DFT results

Q: What does r2SCAN meta-GGA give for MnPt6Cu in Fm-3m?
A: The ΔEf is -0.31 eV per atom.

Q: What does derived from HSE06, and from the study of self-trapping (r2SCAN, with the carrier's self-interaction removed), with any spin-orbit correction give for Sc2SnO5 in Cmcm?
A: The calculated bandgap with any SOC correction, minus the depth of the hole polaron level is 3.70 eV.

Q: What does B3LYP give for LuGa3Al8P12 in P1?
A: The ΔEf is -0.86 eV per atom.

Q: What does HSE06 hybrid DFT give for NaAg3O2 in Ibam?
A: The calculated bandgap is 1.78 eV.